Computed values

TiN(100) (clean surface), reaction SiMe3(NMe2) → C5H14NSi* + H* (by C-H scission, on the surface's metal atoms; SiMe3(NMe2) = (dimethylamino)trimethylsilane), cell footprint 1.16 nm²
functional: optB88-vdW//r2SCAN+rVV10
remark: r2SCAN+rVV10 missed its lab check on barriers
activation barrier relative to the adsorbed state: 1.56 eV
ΔE<sub>TS</sub> (vs. separated reactants): 0.41 eV

perovskite-phase SrTiO<sub>3</sub> with Zr occupying 1 of the Ti sites in 4 formula units, film: (001), lattice clamped to: SrVO<sub>3</sub>, space group: P4, axes: pseudocubic a ≤ b, single domain, 0 K, fixed strain
functional: r2SCAN+rVV10 with PBEsol's Born charges and ε∞
remark: this method missed its lab check; for one orientation of the dopants; the cell is polar, so this may be a frozen ferroelectric's response; r2SCAN+rVV10 missed a lab check of how strain shifts anatase's soft mode; omits the quantum motion that keeps real SrTiO3 non-polar
electric-field-induced polarisation at 1 MV/cm along the softer of the two film-normal directions: 3.74 μC/cm²
electrostatic energy density stored at 1 MV/cm in the dielectrically softer direction along the film normal: 1.86 J/cm³

aqueous cleavage of the Si-O bond of Si(OSi(OH)3)(OH)2-OSi(OH)3 (a cluster model of SiO2) by acid hydrolysis with H3O⁺, 1 M etchant, 3 more waters treated explicitly, associative channel
functional: PBE0-D3(BJ)/SMD//B3LYP-D4
remark: this method missed its lab check; probably too high, as the hydronium must stay beside the bond
Gibbs energy of activation at 25 °C taken as the largest increase from the reactants or any preceding minimum: 80.7 kJ mol⁻¹
log₁₀(k<sub>TST</sub>/s⁻¹) per bond (25 °C, [etchant] = 1 M): -1.4

the reaction Mo(CH2CHCHCH2)(CH2CHCHCH)* → Mo(CH2CHCHCH2)* + CH2CHCHCH* on Mo(110)
functional: r2SCAN+rVV10//rev-vdW-DF2
remark: the same calculation in rev-vdW-DF2 missed its lab check
activation energy from the adsorbed reactant: 0.86 eV